First-principles data

amorphous InGaZnO4 of low density (5.53 g/cm³), O atom (of a hydroxyl; neighbours Ga at 1.86 Å (which has 4 O), Ga at 1.90 Å (4 O); H at 1.033 Å; 1.03 Å from the defect) at interstitial H (charge +1; as a hydroxyl; nearest metals Ga at 2.3 Å, Ga at 2.3 Å, Zn at 2.5 Å, In at 2.9 Å and In at 3.0 Å), 1 eV broadening, energy scale calibrated to ZnO's measured peak | LAK with a full core hole on r²SCAN geometries (remark: not checked against measurements; a learned potential made the glass; includes a lasting rearrangement of the glass) | peak cross-section of the O K-edge absorption (the only peak): 1.37 Mb